DFT results

* hexagonal TiNb3C2N2 (No. 187): MACE-MPA-0 (machine-learned potential) shear modulus (Hill average) 138.2 GPa, Young's modulus (Hill average) 358.6 GPa, elastic constant C11 518.4 GPa, elastic constant C12 209.4 GPa, elastic constant C13 198.4 GPa, elastic constant C33 426.3 GPa
* rhombohedral Pb2SnHfO6 (No. 160): SevenNet-0 (machine-learned potential) energy relative to the P4/mmm structure -30.54 meV/atom
* L12 Ni3Fe (No. 221), +0.5% uniaxial strain along [001]: MACE-MPA-0 (machine-learned potential) energy relative to the unstrained cell 0.166 meV/atom, uniaxial stress, positive in tension 0.957 GPa
* monoclinic In2AlPAs2 (No. 8), at 8 GPa: PBE longest distance from Al to its first shell of neighbours 2.413 Å, change in volume -10.21 %
* cubic LuYOsMg (No. 216): PET-MAD-S 1.6 (machine-learned potential) lowest optical phonon at the zone centre (negative if imaginary) 94.37 cm⁻¹
* tetragonal Ba2CaTi3O9 (No. 123), +1.5% biaxial strain in the (001) plane: PBE volume 13 Å³ per atom
* body-centered cubic Ru: AM05 (remark: doubtful: it includes the strain energy of another functional's geometry) energy relative to the hcp structure 667.7 meV/atom
* Mg3AlGaO6 (R3m): PBE volume 11 Å³ per atom
* 1T-HfSe2 (P-3m1), +3% biaxial strain in the (0001) plane: PBE+D3(BJ) volume 25 Å³ per atom
* cubic Au2CoSn (No. 225): rSCAN density of states within about 0.2 eV of the Fermi level 0.513 states/eV per atom, mean Fermi velocity 5.116 10⁵ m/s, spin polarisation near the Fermi level -51.09 %, largest spin moment on one atom 2.058 μB
* Cd3Zn3STe5 (Cm): PET-OMAD-S (machine-learned potential) formation energy -0.4 eV per atom
* tetragonal CoPdGe (No. 129), on the lattice of TiPdGe: AM05 density of states within about 0.2 eV of the Fermi level 1.103 states/eV per atom, spin polarisation near the Fermi level -71.83 %, largest spin moment on one atom 0.752 μB
* Si2GeO6 (C2), +0.8% biaxial strain in the (010) plane: MACE-MPA-0 (machine-learned potential) energy relative to the unstrained cell 0.623 meV/atom, mean in-plane stress, positive in tension 0.917 GPa
* orthorhombic LaAlO3 (No. 74), +1.2% biaxial strain in the (001) plane: r2SCAN longest distance from O to its first shell of neighbours 1.925 Å, strain normal to the (001) plane -0.610 %
* orthorhombic YScIn2N4 (No. 25), -0.8% uniaxial strain along [100]: optB88-vdW volume 13 Å³ per atom
* monoclinic InGa7PAs7 (No. 8): PBE volume 24 Å³ per atom
* tetragonal Rb3NbTe4 (No. 121): PBEsol electron effective mass 1.06 electron masses
* ScInN2 (C2/m), -0.8% biaxial strain in the (001) plane: PET-MAD-S 1.6 (machine-learned potential) volume 12 Å³ per atom
* cubic Mg3ZnS4 (No. 221): SevenNet-0 (machine-learned potential) formation energy -1.2 eV per atom
* NaGa4 (I4/mmm): PBE+D3(BJ) computed band gap 0.0 eV
* ReNiGe (F-43m): MACE-MPA-0 (machine-learned potential) bulk modulus 195 GPa
* monoclinic ZrTa2Nb3N6 (No. 8), +1.5% uniaxial strain along [001], other dimensions held: PBEsol computed band gap 0.0 eV
* trigonal Au2NaClBr2 (No. 156), at 1 GPa: PBE lattice constant a 4.180 Å, lattice constant c 9.416 Å, density 7.134 g/cm³, mean distance to the nearest neighbour 2.810 Å, shortest distance from Au to its first shell of neighbours 2.807 Å, longest distance from Au to its first shell of neighbours 2.922 Å
* monoclinic Ta2Nb5N7 (No. 12): PBEsol density of states within about 0.4 eV of the Fermi level 0.384 states/eV per atom
* trigonal TiNb2CN2 (No. 164): MACE-MPA-0 (machine-learned potential) elastic constant C44 172.3 GPa, Poisson's ratio (Hill average) 0.301, longitudinal speed of sound in a polycrystal 8.182 km/s, transverse speed of sound in a polycrystal 4.368 km/s, elastic Debye temperature 661.3 K
* Ge7Si5 (P3m1), +3% biaxial strain in the (10-10) plane, other dimensions held: r2SCAN (remark: doubtful: the gap is so narrow that the bands may be crossed or inverted) computed band gap 0.1 eV
* CuAu-ordered CuInS2 (No. 115), +2% uniaxial strain along [100], other dimensions held: PET-OMAD-S (machine-learned potential) energy relative to the unstrained cell 3.032 meV/atom, uniaxial stress, positive in tension 2.308 GPa
* ZrSSe (P63mc): PBE+D3(BJ) volume 23 Å³ per atom
* hexagonal La3Pt (No. 194): PBE (remark: doubtful: it includes the strain energy of another functional's geometry) formation energy -0.3 eV per atom
* BaSrTi2O6 (P4/mmm): PBE formation energy -3.1 eV per atom
* hexagonal W3HfS8 (No. 187): rev-vdW-DF2 (remark: doubtful: it includes the strain energy of another functional's geometry) formation energy -1.0 eV per atom
* orthorhombic VRuO4 (No. 65), +1.2% uniaxial strain along [001]: vdW-DF-cx volume 10 Å³ per atom